Computed values

Crystal & Space group & Method & Remark & Top optical phonon [cm⁻¹] \\
\hline
intermetallic VFe$_{2}$Pt$_{3}$ & P4/mmm & PBEsol & without LO-TO splitting & 293 \\
intermetallic TaCo$_{5}$ & Cmmm & PET-OMat-S (machine-learned potential) & without LO-TO splitting & 255 \\
V$_{4}$AgTe$_{8}$ (vanadium silver telluride) & F$\bar{4}$3m & MACE-MPA-0 (machine-learned potential) & without LO-TO splitting & 229 \\
Au$_{2}$GeBi$_{2}$ & P$\bar{1}$ & PBEsol & without LO-TO splitting & 169 \\
CaAg$_{2}$S$_{2}$ (calcium silver sulfide) & P$\bar{3}$m1 & LDA & without LO-TO splitting & 268 \\
intermetallic TiRuRhZn & P4mm & PBEsol & without LO-TO splitting & 289 \\
intermetallic Fe$_{4}$CoAl$_{2}$ & R$\bar{3}$m & PBEsol & without LO-TO splitting & 372 \\
intermetallic WRh$_{3}$ & Pm$\bar{3}$m & PBEsol & without LO-TO splitting & 220 \\
intermetallic Co$_{6}$PdNi & P3m1 & SevenNet-0 (machine-learned potential) & without LO-TO splitting & 301 \\
CsCaSbBr6 & P312 & MACE-MPA-0 (machine-learned potential) & without LO-TO splitting & 213 \\
CoCu3 & P-6m2 & MACE-MPA-0 (machine-learned potential) & without LO-TO splitting & 237 \\
intermetallic Ti$_{4}$Fe & I4/m & PBEsol & without LO-TO splitting & 283 \\
intermetallic Au$_{7}$Cu$_{2}$ & P$\bar{6}$2m & PBEsol & without LO-TO splitting & 176 \\
intermetallic Co$_{3}$CuAl$_{2}$ & P4mm & PET-OMat-S (machine-learned potential) & without LO-TO splitting & 331 \\
Sc$_{3}$SbSe$_{2}$ & C2/c & MACE-MPA-0 (machine-learned potential) & without LO-TO splitting & 215 \\
ordered PbS$_{0.6}$Se$_{0.4}$ & I4/mmm & PBEsol & without LO-TO splitting & 208 \\
intermetallic Pt$_{7}$Ag$_{5}$ & C2/m & EAM (force field) & without LO-TO splitting & 224 \\
La$_{4}$Sn$_{2}$O (lanthanum tin oxide) & I4/mmm & MACE-MPA-0 (machine-learned potential) & without LO-TO splitting & 283 \\
Ti$_{6}$CSb$_{2}$ & Fm$\bar{3}$m & PBEsol & without LO-TO splitting & 596 \\
intermetallic MgScGa & P6$_{3}$/mmc & PBEsol & without LO-TO splitting & 340 \\
CaHgBr$_{2}$ (calcium mercury bromide) & R$\bar{3}$m & PET-OMat-S (machine-learned potential) & doubtful: it relaxed to a cell whose proportions differ from the given one's by over 8%; without LO-TO splitting & 223 \\
TlNbOF$_{4}$ & C2 & SevenNet-0 (machine-learned potential) & without LO-TO splitting & 701 \\
Sc$_{2}$In$_{3}$GaN$_{6}$ (scandium indium gallium nitride) & C2/m & PBEsol & without LO-TO splitting & 572 \\
La$_{2}$Sc$_{2}$BiSb (lanthanum scandium bismuth antimonide) & I4mm & PBEsol & without LO-TO splitting & 221 \\
HgPb$_{2}$Br$_{4}$ (mercury lead bromide) & C2/m & PET-MAD-S 1.6 (machine-learned potential) & without LO-TO splitting & 129 \\
ordered Ta$_{0.8}$Nb$_{0.2}$Mo & P4/mmm & MACE-MPA-0 (machine-learned potential) & without LO-TO splitting & 240 \\
intermetallic Fe$_{6}$Pt$_{5}$Ni & Immm & EAM (force field) & without LO-TO splitting & 246 \\
CsC$_{2}$N$_{5}$ & C2/c & PBEsol & without LO-TO splitting & 2255 \\
HfTiPt$_{2}$Se$_{8}$ (hafnium titanium platinum selenide) & C2 & rVV10 & without LO-TO splitting & 276 \\
BeCuGaSe$_{3}$ (beryllium copper gallium selenide) & Cm & PBEsol & without LO-TO splitting & 516 \\
intermetallic Au$_{2}$In & I4/mcm & PET-OMat-S (machine-learned potential) & without LO-TO splitting & 153 \\
TaMo$_{2}$CN$_{2}$ & P$\bar{6}$m2 & SevenNet-0 (machine-learned potential) & without LO-TO splitting & 630 \\